formula  symmetry  system  method  result
Ca7PbS2Se6  P4/mmm, tetragonal  -  G0W0 with spin-orbit coupling  calculated band gap E_g 2.00 eV
LiWIn26P26  F-43m  -  r²SCAN+rVV10  maximum atomic magnetic moment μ_max 3.08 μ_B; volume magnetization μ_0M 0.00 T; ferromagnetic stabilization energy relative to the lowest competing magnetic order -6 meV per magnetic atom
Te2TiZr2(001) surface  I4/mmm, tetragonal  -  r²SCAN+rVV10  work function φ 4.06 eV
CaI4LiNa  P4_122, tetragonal  -  r2SCAN  volume 37.4 Å³/atom
C11F24Ge  Pc, monoclinic  spin polarization neglected  rev-vdW-DF2  volume 13.8 Å³/atom
Au7Li(114) surface  I4/mmm, tetragonal  slab: large  r2SCAN  meta-GGA (r2SCAN) adsorption energy for *H -0.08 eV; meta-GGA (r2SCAN) adsorption energy for *O 1.73 eV; E_ads(H) − E_ads(O) (r2SCAN) -1.81 eV
BaO3Sr2  Immm, orthorhombic  -  r2SCAN  calculated band gap E_g 2.94 eV
MgMo2O7  P2_1/c, monoclinic  -  r2SCAN  net magnetic moment μ 0.00 μB per atom
CaMg2N2  P-3m1, trigonal  -  r2SCAN  crystallographic density D_x 2.97 g/cm3; energy relative to competing phases -47 meV atom⁻¹; E_coh 4.01 eV/atom
ilmenite-type MgO3Sn(01-12) surface  -  -  the study of adsorption in HSE06 (starting from r²SCAN's structures)  H adsorption energy (HSE06) -0.75 eV
FO2V(101) surface  P2_1/c, monoclinic  -  r²SCAN+U+rVV10  E_surf 0.27 J/m²
GdPPb15S15  I4mm, tetragonal  -  HSEsol  ΔH_f -0.65 eV/atom
N9Ti7  P4/mmm, tetragonal  -  r2SCAN  volume 10.0 Å³/atom
Li3NaO6Rh2  C2/m, monoclinic  -  r2SCAN  ΔH_f -1.53 eV/atom
N3ThV  Pm-3m, cubic  -  r2SCAN  net magnetic moment μ 0.00 μB per atom
Co5GaMn6  Cmmm, orthorhombic  -  r2SCAN  net magnetic moment μ 2.26 μB per atom